With r2SCAN meta-GGA, we obtain for MgCaSr2O4 (#65) a volume of 14.8 Å³/atom.
With DFT (PBEsol), we obtain for Hf2TiZrN4 (P2/m) a volume of 11.0 Å³/atom.